Simulation summary

SrCaCu2F8 in I-4, gallium incorporated on the copper sublattice (site 2 of 2), 1/8 substitution
functional: HSE06
remark: doubtful
computed max. energy gap near E_F: 1.815 eV

ordered GaP0.625As0.375 in P1
functional: HSE06
computed max. energy gap near E_F: 2.088 eV
computed energy gap between occupied and unoccupied states: 2.088 eV